{"formula": "the gas-phase dissociative electron attachment e⁻ + ReO(OH) → ReO⁻ + OH", "xc": "B2GP-PLYP-D3(BJ)//ωB97X-D3(BJ)", "remark": "not checked against measurements", "0 K thermochemical threshold energy [eV]": 3.60}
{"formula": "Q³ α-cristobalite SiO2(101) surface (4.9 SiOH nm⁻²)", "case": "band of the Si-O stretch of OH bonded to Hf and Si (mixed with the motion of the slab's own bonds; one mode per cell) at the reacting site after the step O-HfCl3* + N2H4 → O-HfCl2(NHNH2)* + HCl (earlier: HfCl4 binds at O-H and loses Cl as HCl), slab model with a cell area of 1.6 nm²", "xc": "rev-vdW-DF2", "remark": "the product may have lower forms", "mean internuclear distance r of the bonds taking part in the stretch [angstrom]": 1.684}
{"formula": "gas-phase dissociation MoMeCl2 → MoMeCl + Cl", "xc": "B2GP-PLYP-D3(BJ)//ωB97X-D3(BJ)", "remark": "not checked against measurements", "bond dissociation energy (BDE) at 0 K [eV]": 4.11}
{"formula": "polar o-phase (Pca21) HfO2 (001) film with 3 layers of metal ions and vacuum on both sides", "case": "polar axis along c, clean surfaces", "xc": "r2SCAN+rVV10", "remark": "not checked against measurements; it may have no barrier to the lower form; only metastable", "effective co-ordination number of cation layer 1, counting inwards from the face with positive bound polarisation charge": 4.7, "effective co-ordination number of cation layer 2, counting inwards from the face with positive bound polarisation charge": 6.1, "effective co-ordination number of cation layer 3, counting inwards from the face with positive bound polarisation charge": 5.1}
{"formula": "W(110) (clean surface)", "case": "reaction Ru(tmm)(CO)3 → C7H5O3Ru* + H* (by C-H scission; Ru(tmm)(CO)3 = tricarbonyl(trimethylenemethane)ruthenium) at a full inhibitor layer of (dimethylamino)trimethylsilane (bound by SiMe3(NMe2) → SiC5H14N* + ½ H2; 2.0 per nm²), 1.48 nm² periodic slab model", "xc": "optB88-vdW//r2SCAN+rVV10", "remark": "not checked against measurements", "TS energy relative to separated reactants [eV]": 0.74, "transition-state energy relative to the adsorbed state [eV]": 1.26, "inhibitor-induced shift in transition-state energy (inhibited minus uninhibited surface, each at its best site) [eV]": 5.33, "ΔE, separated reactants → adsorbed products [eV]": -0.07}
{"formula": "AlH2(CH3CH(CH3)O) adsorbed on Al-terminated γ-TiAl(110)", "xc": "optB88-vdW//rev-vdW-DF2", "remark": "the same calculation in rev-vdW-DF2 missed its lab check on binding energies; some starts fell apart, so it may be short-lived", "ΔG_ads (harmonic approximation, 200 °C, 10 Pa) [eV]": -0.96, "ΔG_ads (harmonic approximation, 300 °C, 10 Pa) [eV]": -0.67, "ΔG_ads (harmonic approximation, 400 °C, 10 Pa) [eV]": -0.39}
{"formula": "a free-standing (100) film of 6 cation layers cut from polar orthorhombic (Pca21) HfO2", "case": "polar axis c, 1×2 cell, bare, doped with 2 Y for Hf and 1 O vacancy per 51 Å² cell, dopants in the second cation layer", "xc": "r2SCAN on r2SCAN+rVV10 geometries", "remark": "not checked against measurements", "energy to dissolve bixbyite Y2O3 in the host and precipitate monoclinic HfO2 [eV per Y]": 0.566, "change in the vacuum level difference across the slab relative to the undoped slab (surface closer to the dopants minus surface farther away) [eV]": -0.53}
{"formula": "3C-SiC:Ga (F-43m, [Ga] = 1.8×10²¹ cm⁻³, 3.7% of Si sites)", "case": "non-SOC calculation, ordered array of neutral impurities, host at its undoped r2SCAN lattice constants", "xc": "TASK on r2SCAN geometries", "remark": "the same calculation in HSE06 missed its lab check", "computed energy gap change of the dopant-free host with an equal number of holes in a homogeneous neutralizing background [eV]": 0.049, "hole optical mass in the jellium-doped pure host at equal carrier density [m0]": 0.682, "unscreened plasma energy of the undoped host at the same hole concentration with a jellium background [eV]": 1.90}
{"formula": "orthorhombic antipolar Hf0.5Zr0.5O2 (space group No. 61, Pbca) containing aluminum on 6.25% of its cation sites and charge-balancing oxygen vacancies on 1.56% of its O sites", "case": "Hf15Zr15Al2O63 SQS supercell, one configuration, matched to the polar phase's (111) plane at +1% biaxial strain, own lowest-energy orientation", "xc": "r2SCAN+rVV10", "crystal volume per cation-sublattice site [Å³]": 33.31, "average biaxial film stress σf (compressive negative) [GPa]": 3.6}
{"formula": "first intermediate in the aqueous cleavage of the Si-Si bond of SiH(OH)2-SiH3 (a cluster model of silicon) by HF2⁻", "case": "3 further explicit waters, etchant at 1 mol/L, associative path; at this point: adduct", "xc": "ωB97M-V/SMD//B3LYP-D4", "Wiberg bond order (WBO) of the silicon–silicon bond to the leaving group": 0.90, "central Si atomic charge (IAO) [e]": 1.27, "intrinsic atomic orbital (IAO) charge of the departing silicon [e]": 0.27, "WBI(Si–F, new bond)": 0.43}
{"formula": "bimolecular gas-phase exchange IrCl3 + Zn(C2H5)2 → Ir(C2H5)Cl2 + Zn(C2H5)Cl", "xc": "r2SCAN-D4//ωB97X-D3(BJ)", "remark": "not checked against measurements; a species has a lower, rearranged form; strong spin-orbit coupling is left out", "heat of reaction ΔH at 298 K [kJ mol⁻¹]": -173.9}
{"formula": "3R-molybdenum disulfide", "sg": "R3m", "case": "S-site Se, 3a site, CN = 3 (Mo), d_avg = 2.40 Å", "xc": "r2SCAN+rVV10", "QTAIM charge of the Se atom with the defect in the 0 charge state [e]": -0.45}
{"formula": "La3In4Ge", "sg": "I4/mcm", "case": "r2SCAN structure", "xc": "HSE06 + Boltzmann transport with a constant mean free path", "remark": "not checked against measurements", "orbital magnetoresistance with the field perpendicular to the current (three-axis average, field × mean free path = 100 T nm) [%]": 6.3, "orbital magnetoresistance with the field perpendicular to the current (three-axis average, field × mean free path = 1000 T nm) [%]": 110, "longitudinal Lorentz-force magnetoresistance Δρ/ρ0 (three-axis mean, B × mean free path = 100 T nm) [%]": 3.6, "longitudinal Lorentz-force magnetoresistance Δρ/ρ0 (three-axis mean, B × mean free path = 1000 T nm) [%]": 38}
{"formula": "the Al vacancy on Al/Ru-terminated Os2Al3-type Ru2Al3(103)", "case": "ideal cut, lowest-energy termination", "xc": "RPBE", "remark": "the same calculation in r2SCAN missed its lab check on pure metals' adatoms; a lower path may exist; uses lower magnetic states in which it wasn't relaxed", "activation energy for migration across [010] [eV]": 1.67, "Arrhenius activation energy for diffusion (formation + migration) at right angles to [010], stoichiometric material at 300 °C [eV]": 2.46}
{"formula": "melt-quenched amorphous InGaZnO4 (quench rate 3 K/ps)", "case": "O atom (bonded to 2 In and 1 Ga at 1.88 to 2.20 Å), pristine, quenched model 4", "xc": "HSE06 on r2SCAN geometries", "remark": "such values missed their lab check; a learned potential made the glass", "¹⁷O NMR quadrupolar coupling parameter C_Q [MHz]": 5.81}
{"formula": "bare RuAl(110)", "case": "C atom (in C14H17Ru; bonded to 3 H and C; one of 2 alike) of reacted Ru(EtCp)2 (split into C14H17Ru (on Al and Ru) and H (on Ru)), coverage 1.00 per nm²", "xc": "r2SCAN on r2SCAN+rVV10 geometries", "remark": "other products may be lower; the hole is probably overscreened in this small cell", "atoms-in-molecules (AIM) charge on C with the core vacancy present and its charge counted [e]": -1.11, "ΔN_Bader of the adsorbate (core-hole state minus ground state, overestimates charge transfer)": 0.63}
{"formula": "amorphous 4:1:1 indium-gallium-zinc oxide", "case": "O atom (bonded to 3 In; 2.93 Å from the defect) at interstitial H (charge +1; as a hydroxyl; nearest metals Zn at 2.5 Å, In at 2.6 Å, Ga at 2.6 Å, In at 2.7 Å and In at 3.0 Å)", "xc": "HSE06 on r2SCAN geometries", "remark": "such values missed their lab check; a learned potential made the glass", "¹⁷O NMR quadrupolar coupling parameter C_Q [MHz]": 5.11}
{"formula": "gas-phase dissociative electron attachment e⁻ + Cu(OH)(Me-amd) → Cu(OH)⁻ + Me-amd", "case": "Me-amd: N,N'-dimethylacetamidinato", "xc": "r2SCAN-D4//ωB97X-D3(BJ)", "remark": "not checked against measurements", "0 K thermochemical threshold energy [eV]": 1.79}
{"formula": "an interstitial O2 molecule in amorphous Ga2O3", "case": "charge -2, as a peroxide ion, with O bonded to Ga at 1.94 Å, Ga at 2.06 Å, and O bonded to Ga at 2.05 Å, Ga at 2.06 Å", "xc": "DFT-r2SCAN", "remark": "a learned potential made the glass", "d_O–O [angstrom]": 1.469, "ω_max of the defect (harmonic, host fixed) [1/cm]": 888, "⟨q_Bader⟩ of those O atoms [e]": -0.71}
{"formula": "reaction Ta(CH3)* + H* → Ta* + CH4* on N-terminated ε-TaN(10-11)", "xc": "harmonic transition-state theory on rev-vdW-DF2", "remark": "this method missed its lab check on barriers; the saddle is only one stage's, and another may be higher; DFT didn't follow the whole path", "log₁₀(k1/s⁻¹), forward step, per site with θ = 1 for each adsorbed reactant, T = 200 °C": -4.2, "log₁₀(k1/s⁻¹), forward step, per site with θ = 1 for each adsorbed reactant, T = 300 °C": -1.1, "log₁₀(k1/s⁻¹), forward step, per site with θ = 1 for each adsorbed reactant, T = 400 °C": 1.2, "log₁₀(k_−1/s⁻¹), reverse step, per site with θ = 1 for each reacting adsorbate, T = 300 °C": 11.1}
{"formula": "TiN(111), with a full layer of O in the places of the next N, and H on one O in three", "xc": "r2SCAN+rVV10", "remark": "an idealized termination", "work function [eV]": 3.55}
{"formula": "porous organosilicate glass (SiCOH) with two methyl groups to three Si (modelled as Si27C18O45H54)", "case": "one CO molecule, at one cell's lowest site, centred 3.28 Å from the nearest atom of the undisturbed glass, closest contact C to H 3.03 Å", "xc": "r2SCAN on r2SCAN+rVV10 geometries", "remark": "not checked against measurements; the glass is a bond-switching model", "energy of solution from the gas phase (negative if energetically favourable) [eV]": -0.10}
{"formula": "germanium", "case": "diffusion of the Se_Ge-V_Ge complex, path: the lowest for long-range travel, charge -2", "xc": "DFT-PBEsol", "remark": "the same calculation in r2SCAN missed its lab check", "volume of migration, defined as +∂Em/∂p [Å³]": -2.6, "strain derivative of the migration barrier for biaxial strain in the (001) plane (tensile positive), minimum over orientations [meV/%]": 4, "rate of change of the diffusion barrier with equibiaxial tensile strain in the (001) plane, highest value over orientations [meV/%]": 18, "min. dE_m/dε over orientations (uniaxial stress ∥ [110], tensile ε > 0) [meV/%]": -22, "max. dE_m/dε over orientations (uniaxial stress ∥ [110], tensile ε > 0) [meV/%]": 38}
{"formula": "HfO2/SiO2 on Si(001)", "case": "O vacancy (charge 0; 0.9 Å into the amorphous SiO2 from the Si/SiO2 interface at the channel's lower face; nearest its centre are Si at 1.3 Å, Si at 1.4 Å and O at 2.3 Å) in a stack", "xc": "PBEsol on HSE06 geometries", "remark": "atoms' shifts narrowly missed their lab check; one small model of the interface", "defect-induced Si 2p BE shift in the initial-state approximation (one atom, 3.2 Å from the defect center) [eV]": 0.15, "defect-induced Si 2p BE shift in the initial-state approximation (one atom, 3.3 Å from the defect center) [eV]": 0.21, "defect-induced O 1s BE shift in the initial-state approximation (one atom, 3.3 Å from the defect center) [eV]": 0.05, "defect-induced Si 2p BE shift in the initial-state approximation (one atom, 3.9 Å from the defect center) [eV]": 0.03, "defect-induced Si 2p core-level binding energy shift (initial-state approximation, mean of 2 atoms at 4.0 Å from the defect centre, lower-valued of 2 groups there) [eV]": -0.04, "change in Si 2p binding energy on introducing the defect (initial-state model, single atom, higher in value of 2 kinds of site 4.0 Å from the defect centre) [eV]": 0.04}